Computed values

rock-salt LuS (110) surface (No. 225), thickness t = 7.5 Å by PBE+D3(BJ) => surface energy γ 1.43 J/m²
NaLaCd$_{4}$P$_{4}$ (100) surface (No. 10), thickness t = 14.0 Å by HSE06@PBE => computed minimum direct band gap 1.629 eV
Al$_{5}$GaN$_{6}$ (10-10) surface (No. 157), thickness t = 14.1 Å by PW91 => valence band maximum below the vacuum level 5.90 eV
SnSi$_{5}$ (No. 44) by DFT-PBEsol => heat of formation 0.07 eV per atom
ordered W$_{0.5}$Mo$_{0.5}$Te$_{2}$ (No. 31), freestanding sheet, 1 ML by DFT-r2SCAN (remark: doubtful: it includes the strain energy of another functional's geometry) => energy of cleavage -0.04 J/m²
Cd5SeTe4 (R3m), Bi substituting for Te (site 1 of 4), 1 in 16 by DFT-PBE (remark: doubtful: the moment doesn't fit the electron count, so bands are partly filled on this k-mesh) => net μ$_{spin}$ per cell 0.556 μB, maximum spin magnetic moment on a single atom 0.116 μB
ThSb$_{2}$ (100) surface (No. 129), thickness t = 10.9 Å by PET-MAD-S 1.6 (machine-learned potential) => surface energy γ 1.15 J/m²
InGaAl2P3As (Pm) by DFT-PBEsol => E$_{mix}$ (ref. Ga$_{2}$Al$_{2}$P$_{3}$As and In$_{2}$Al$_{2}$P$_{3}$As, both Pm) 2.008 meV per atom
YTaO$_{4}$ (No. 4), Y$_{\mathrm{i}}^{0}$ center, 24-atom host supercell by rev-vdW-DF2 => net μ$_{spin}$ per cell 1 μB, maximum spin magnetic moment on a single atom 0.333 μB
Td-WTe$_{2}$, freestanding sheet, 3L by r2SCAN+rVV10 => average DOS within approximately ±0.2 eV of the Fermi level 0.166 states/eV per atom
ScVSi$_{2}$ (010) surface (No. 26), thickness t = 10.1 Å by DFT-PBEsol => average DOS within approximately ±0.2 eV of the Fermi level 0.817 states/eV per atom
Mo3Ir (Pm-3n), Ni substituting for Ir, 1 in 8 by DFT-PBEsol => ΔE$_{sub}$ 0.52 eV
B2 NiMn (Pm-3m), (110) surface, 4.1 Å film by DFT-PBEsol => average DOS within approximately ±0.2 eV of the Fermi level 0.648 states/eV per atom, spin polarisation near the Fermi level -24.57 %, maximum spin magnetic moment on a single atom 3.599 μB
TiMoS$_{4}$ (No. 6) by PBE+D3(BJ) => lattice parameter a 5.634 Å, unit-cell parameter b 3.200 Å, unit-cell edge length c 6.055 Å, ρ 4.346 g/cm^3, average nearest-neighbor distance 2.398 Å, β (conventional cell) 107.8 deg
ScInS$_{3}$ (010) surface (No. 8), thickness t = 7.6 Å by DFT-PBE => valence band maximum below the vacuum level 6.40 eV
CoPdNiSi$_{6}$ (No. 44) by MACE-MPA-0 (machine-learned potential) => V/N 14.1 A^3/atom